When tetragonal NiFeZr4 (space group I422, no. 97) is calculated with SG4, the D(E) averaged from about 0.4 eV below to about 0.4 eV above E_F is 1.156 states/eV per atom. We ran optB88-vdW on a neutral Sr vacancy (12-fold site) in BaSr2Zn (space group P4mm) (32-atom cell) and found that its D(E) averaged from about 0.4 eV below to about 0.4 eV above E_F is 1.072 states/eV per atom. When triclinic Rh7Nb3 (space group P-1, no. 2) is calculated with r2SCAN, the D(E) averaged from about 0.4 eV below to about 0.4 eV above E_F is 0.642 states/eV per atom. We ran HSE06 on rhombohedral Y2TeSe (space group R3m, no. 160) (remark: doubtful) and found that its D(E) averaged from about 0.4 eV below to about 0.4 eV above E_F is 0.278 states/eV per atom. We ran HSE06 on Bi substituting for Al in NiAs-type AlP (space group P63/mmc) (1 in 24) and found that its D(E) averaged from about 0.4 eV below to about 0.4 eV above E_F is 0.108 states/eV per atom. When neutral antisite Sn on the Au sublattice in triclinic Sn2Ni3CuAu (space group P1, no. 1) (35-atom cell) is calculated with PBEsol, the D(E) averaged from about 0.4 eV below to about 0.4 eV above E_F is 0.653 states/eV per atom. We ran MS-PBEl on tetragonal CuAu5Mn (space group P4/mmm, no. 123) and found that its D(E) averaged from about 0.4 eV below to about 0.4 eV above E_F is 0.261 states/eV per atom and its largest single-site spin moment (m_max) is 4.312 Bohr magnetons. When a neutral O vacancy (next to 1 Ta and 1 Ti) in Sr3Ta2TiO9 (space group P-3m1) (30-atom cell) is calculated with r2SCAN, the D(E) averaged from about 0.4 eV below to about 0.4 eV above E_F is 0.306 states/eV per atom.